First-principles data

[r2SCAN+rVV10] monoclinic BaYAlS4 in P2_1/m (remark: has imaginary modes; without LO-TO splitting): highest zone-center phonon frequency = 503 cm-1
[r2SCAN] hexagonal Nb5Ga4 in P6_3/mcm (remark: without LO-TO splitting): highest zone-center phonon frequency = 303 cm-1